Computed values

calcium peroxide (Pnma) was studied in HSE, where its electronic part of the relative permittivity (ε_el) equals 2.97, its lowest optical phonon frequency ω_opt(Γ) equals 29 cm⁻¹ and its top of the phonon spectrum at Γ with the LO–TO correction applied equals 960 cm⁻¹.